Calculated properties

Ge(111) with a monolayer of H (one on each outermost Ge atom), etch step (*Ge)GeH2Cl + HF(g) → *GeH + GeH2ClF(g) (HF breaking the last Ge-Ge back bond), simulation cell of 1.25 nm² / r2SCAN+rVV10 / Ge-F distance at the transition state (a bond that the reaction forms): 2.06 Å / Ge-H distance at the transition state (a bond that the reaction forms): 1.96 Å / scissile F–H bond length in the transition structure: 1.07 Å / scissile Ge–Ge bond length in the transition-state geometry: 2.90 Å / lower bound on the magnitude of the TS imaginary frequency: 442 cm^-1
Si₀.₅Ge₀.₅(100)-(2×1):H (one H per dimer atom), etch step (*Ge)2(*SiH)Ge• + CHF3(g) → (*Ge)2(*SiH)GeF + CHF2(g) (the dangling bond taking F from CHF3), simulation cell of 1.22 nm² / r2SCAN+rVV10 (remark: one random arrangement of the alloy) / Ge-F distance at the transition state (a bond that the reaction forms): 2.04 Å / scissile F–C bond length in the transition structure: 1.81 Å / lower bound on the magnitude of the TS imaginary frequency: 590 cm^-1